Calculated properties

When a (11-20)-oriented InGa4As3Sb2 surface (space group R3m) (4.2 Å film) is calculated with DFT (PBEsol), the surface energy γ is 0.46 J m-2.
When a (100)-oriented tetragonal Heusler Rh2CoSb surface (3.9 Å film) is calculated with DFT (PBEsol), the surface energy γ is 1.86 J m-2.
We ran SevenNet-0 (machine-learned potential) on a (110)-oriented Ca5RhPd4 surface (space group P4/mmm) (7.4 Å film) and found that its surface energy γ is 0.64 J m-2.
When a (010)-oriented Y3Pt2Si3 surface (space group Cmcm) (10.3 Å film) is calculated with DFT (PBEsol), the surface energy γ is 1.18 J m-2.